Task: estimate the r2SCAN result for Al5GaP6 in C2/m.
Answer: density of states within about 0.4 eV of the Fermi energy 0.175 states/eV per atom

Task: estimate the PBEsol result for a neutral F interstitial in ZnWO4 in P2/c (24-atom cell).
Answer: total magnetic moment per cell 1 μB and largest atomic spin magnetic moment 0.561 μB

Task: estimate the r2SCAN result for the (11-20) surface of Pb4SnS2Te3 in R-3m (4.4 Å film).
Answer: average nearest-neighbor distance 2.854 Å, separation of the film's two opposite outermost atomic planes 2.502 Å and minimum nearest-neighbour distance 2.622 Å

Q: What does HSE03 give for LaSi2NbO8 in I-4m2?
A: The theoretical band-gap energy is 3.43 eV.

Task: estimate the PET-OMAD-S (machine-learned potential) result for Cl substituting for C (next to 1 Nb and 5 Ta) in Ta3NbC4 in Cmmm (1 in 16).
Answer: substitution energy E_sub 2.31 eV

Q: What does r2SCAN give for a neutral vacant gallium site in CaF2-type Ga2Pt (supercell size: 24 atoms) (remark: doubtful)?
A: The density of states within about 0.4 eV of the Fermi energy is 0.355 states/eV per atom.

Q: What does SevenNet-0 (machine-learned potential) give for nitrogen replacing oxygen in cuprite Cu2O (substituted fraction x = 1/8)?
A: The substitution energy E_sub is 2.32 eV.

Task: estimate the PBEsol+D3(BJ) result for the (100) surface of In2GaP3 in I-4m2 (4.0 Å film).
Answer: electron affinity χ 3.64 eV

Task: estimate the LDA result for germanium replacing phosphorus in skutterudite Os4CeP12 (substituted fraction x = 1/24).
Answer: a-axis length 8.053 Å, average of the 4 shortest interatomic distances from the doping site 2.413 Å and relative change in volume per atom 0.673 %

Q: What does PBE0@PBE give for ordered Sr0.5Ca0.5F2 in R-3m (-1.5% biaxial epitaxial strain on (0001), i.e. {111} referred to the cubic parent cell)?
A: The theoretical widest gap in the density of states around EF is 10.07 eV and the theoretical ε(lowest unoccupied) − ε(highest occupied) is 10.07 eV.

Q: What does PBEsol give for the (10-10) surface of NiAs-type TiS (5.5 Å thick film) (remark: doubtful: it includes the strain energy of another functional's geometry)?
A: The specific surface energy is 1.18 J m⁻².

Task: estimate the PBE result for the (001) surface of ordered W0.5Mo0.5 in Pmmm (15.6 Å thick film) (remark: doubtful: it includes the strain energy of another functional's geometry).
Answer: specific surface energy 3.13 J m⁻²

Q: What does PBEsol give for Ti2BiNaO6 in R3?
A: The a-axis length is 5.446 Å and the cell length c is 13.57 Å.

Q: What does MACE-MPA-0 (machine-learned potential) give for the (100) surface of orthorhombic ZnGeN2 in Pna21 (8.1 Å film)?
A: The specific surface energy is 1.50 J m⁻².

Task: estimate the SevenNet-0 (machine-learned potential) result for TaLuO4 in Pc.
Answer: ΔHf -3.30 eV atom⁻¹

Q: What does PBE give for Si5C in C2/m?
A: The density of states within about 0.4 eV of the Fermi energy is 0.106 states/eV per atom.

Task: estimate the PBEsol result for Ga2Al3InAs6 in P3m1.
Answer: theoretical widest gap in the density of states around EF 0.368 eV and theoretical ε(lowest unoccupied) − ε(highest occupied) 0.368 eV

Task: estimate the LDA result for NiAs-type CrTe in P6_3/mmc.
Answer: density of states within about 0.2 eV of the Fermi energy 0.637 states/eV per atom, average band velocity magnitude at EF 3.771 10⁵ m/s, electron spin polarization in an energy window around EF 37.71 % and largest atomic spin magnetic moment 3.837 μB
Experiment gives it an ordered moment of 2.45 μB (NiAs type, for Cr).

Task: estimate the PBEsol result for the (10-10) surface of ZrTiN2 in R-3m (4.5 Å film) (remark: doubtful: it includes the strain energy of another functional's geometry).
Answer: specific surface energy 3.02 J m⁻²

Task: estimate the r2SCAN result for Zn2Cu5 in R-3m (remark: doubtful: it includes the strain energy of another functional's geometry).
Answer: ΔHf -0.02 eV atom⁻¹

Q: What does PBEsol give for the (010) surface of Cu2KRbO4 in Amm2 (7.0 Å thick film)?
A: The average nearest-neighbor distance is 2.018 Å, the separation of the film's two opposite outermost atomic planes is 4.709 Å and the minimum nearest-neighbour distance is 1.817 Å.

Task: estimate the PBEsol result for antimony replacing sulfur (next to 2 Mo and 1 Re) in ReMoS2Te2 in Imm2 (doped with 25% antimony).
Answer: density of states within about 0.4 eV of the Fermi energy 0.485 states/eV per atom

Task: estimate the r2SCAN result for Pb substituting for In (next to 3 As and 1 P) in In2GaPAs2 in P3m1 (1 in 8) (remark: doubtful: it includes the strain energy of another functional's geometry).
Answer: substitution energy E_sub 1.49 eV

Q: What does PET-OMat-S (machine-learned potential) give for the (100) surface of ordered PbSe0.6Te0.4 in C2/m (6.4 Å thick film)?
A: The specific surface energy is 0.37 J m⁻².